Computed values

r²SCAN predicts that a random alloy of Nb1.75Mo0.25O5 (C2/c) has a mean absolute spin magnetic moment within Mo atomic spheres of 0.38 μB.